{"compound": "monoclinic HfO2", "space_group": "P21/c", "system": "interstitial C", "method": "r2SCAN with HSE06 band edges", "remark": "a lower state may be missing; an unsure finite-size correction; the host's gap may be too narrow", "(2+/4+) charge transition level above the VBM [eV]": 1.98, "(2+/4+) charge transition level below the CBM [eV]": 3.71}